First-principles data

## triclinic selenium monosulfide (P1, No. 1), at 6 gigapascals
HSE06+D3 results
computed bandgap: 1.69 eV

## rhombohedral Ge7S2Se2Te3 (R-3m, No. 166)
DFT-PBEsol results
E_form: -0.16 eV/atom